Calculated properties

compound & symmetry & system & method & remark & result \\
\hline
C40 NbSi2 & P6222 & - & PBEsol & - & electronic density of states near the Fermi level (within about 0.4 eV) 0.328 states/eV per atom \\
ordered Mg0.8Zn0.2O & R-3m, no. 166 & Cu-for-Zn substitution, 1 out of 4 & PBE & - & unit-cell edge length a 3.013 Å; length of lattice vector c 36.92 Å; ⟨d_NN⟩ (dopant site, 6-fold coordination) 2.168 Å; relative change in volume per atom -0.021 % \\
NbMo2 & P-3m1 & (10-10) surface, 10.5 Å film & AM05 & doubtful: the cells may differ in a second way, such as a distortion that only some of them made, so their differences needn't come from the stated change & electronic density of states near the Fermi level (within about 0.2 eV) 1.053 states/eV per atom \\
Ta2O5 & Cmmm, no. 65 & (010) surface, 19.7 Å thick & MACE-MPA-0+D3(BJ) (machine-learned potential) & - & surface energy per unit area 0.92 J/m2 \\